With PET-MAD-S 1.6 (machine-learned potential), we obtain for tungsten digermanide (WGe₂) (I4/mmm, tetragonal) (uniaxial [110] strain of +0.5%) (remark: without LO-TO splitting) an ω_max(Γ) of 264 cm^-1. With r²SCAN, we obtain for BaCdIn₃ (I4̄m2, tetragonal) a density of states within about 0.2 eV of the Fermi energy of 0.310 states/eV per atom, a Voigt–Reuss–Hill shear modulus of 21.62 GPa, an aggregate Young's modulus Y (VRH) of 55.17 GPa, a C11 of 66.14 GPa, a C12 of 22.94 GPa and a C13 of 29.77 GPa. With r²SCAN, we obtain for CsPbRbS₄Zn₂ (Cm, monoclinic) a cell volume per atom of 27 Å³ per atom. Calculations on Ga₆HfSc (P4/mmm, tetragonal) with GGA-PBEsol yield an electron-phonon resistivity at 300 K of 12 uOhm cm. With r²SCAN, we obtain for Sc4AlN5 (Immm) (remark: without LO-TO splitting) an ω_max(Γ) of 710 cm^-1. With PET-OMAD-S (machine-learned potential), we obtain for NbRuTaV (Imma, orthorhombic) a cell volume per atom of 15 Å³ per atom. Calculations on RbKNa2SeS (Imm2) with ωB97X (remark: doubtful: it includes the strain energy of another functional's geometry) yield a formation energy referenced to the P4mm phases of RbKNa₂Se₂ and RbKNa₂S₂ of 4.603 meV per atom. With r²SCAN, we obtain for CaLaO₆Zr₂ (R32, rhombohedral) a heat of formation of -3.5 eV per atom. With r²SCAN, we obtain for K2CaCdP2 (P-4m2) (remark: doubtful) a hole effective mass (harmonic mean over directions) of 0.959 m0. With r²SCAN, we obtain for La₃O₁₂Ta₂Y₂ (Cm, monoclinic) a highest zone-center phonon frequency of the computed cell of 740.1 cm^-1 and a formation energy referenced to the C2/m phases of La₅Ta₂O₁₂ and Y₅Ta₂O₁₂ of 26.16 meV per atom. Calculations on AlGaMg₃O₆ (R3m, rhombohedral) with GGA-PBEsol yield a calculated smallest valence-to-conduction band gap at the same k-point of 3.038 eV. With GGA-PBEsol, we obtain for Ga₅N₂P₂Sb (R3m, rhombohedral) a heat of formation of -0.1 eV per atom. With r²SCAN, we obtain for CaPtSi (P4/nmm, tetragonal) a volumetric mass density of 7.144 g/cm3, a mean nearest-neighbour (NN) spacing of 2.687 Å, a lattice parameter a of 4.276 Å, a length of lattice vector c of 6.693 Å and a Pt-site bond length averaged over the 4 nearest neighbours of 2.489 Å. Calculations on Ge₂Sn (Pnnm, orthorhombic) with HSE (remark: without LO-TO splitting) yield an ω_max(Γ) of 247 cm^-1. Calculations on Ba₃CoO₆ (C2/m, monoclinic) with PBEsol+SOC yield a density of states within about 0.2 eV of the Fermi energy of 0.676 states/eV per atom, a max. atomic spin moment ms of 1.508 μB and a maximum on-site orbital magnetic moment (absolute value) of 0.033 μB. With SCAN, we obtain for Ag₂BaSe₄Si (I4̄2m, tetragonal) ((001)-plane biaxial strain: +1%) a calculated smallest valence-to-conduction band gap at the same k-point of 1.438 eV. Calculations on Hf2CS (R3m) with HSE (remark: doubtful: it includes the strain energy of another functional's geometry) yield a structural energy difference relative to the P63/mmc form of 11.60 meV per atom. With r²SCAN, we obtain for AlIr₂Mo (P4/mmm, tetragonal) a density of states within about 0.2 eV of the Fermi energy of 0.269 states/eV per atom and a Fermi velocity averaged over the Fermi surface of 7.572 10⁵ m/s. With GGA-PBEsol, we obtain for BeHgSe₃Zn (Imm2, orthorhombic) a calculated smallest valence-to-conduction band gap at the same k-point of 0.708 eV. Calculations on AgGaZn₂ (R3m, rhombohedral) ([11̄00]–[112̄0] shear strain: +2.25%) with r²SCAN yield a mean nearest-neighbour (NN) spacing of 2.714 Å, a minimum first-shell distance around Ag of 2.724 Å and a distance from Ag to its farthest first-shell neighbor of 2.947 Å. With GAM, we obtain for Rh₉TiV₂ (P3̄m1, trigonal) a density of states within about 0.4 eV of the Fermi energy of 0.843 states/eV per atom. With GGA-PBEsol, we obtain for lutetium oxysulfide (Lu₂O₂S) (P3̄m1, trigonal) a lowest ω_opt(Γ) (< 0 if imaginary) of 102.6 cm^-1, a direction-averaged lattice contribution to the thermal conductivity at room temperature of 14.59 W m-1 K-1, a κ_lat ⊥ c at room temperature of 16.51 W m-1 K-1, a κL,c(300 K) of 10.75 W m-1 K-1 and an average κL at room temperature (isotopically pure) of 14.64 W m-1 K-1. With r²SCAN, we obtain for Y2RhNi (P4/mmm) a bulk modulus B of 101 GPa. Calculations on O₈P₂SrV (C2/m, monoclinic) with HSE12s yield a max. atomic spin moment ms of 0.850 μB.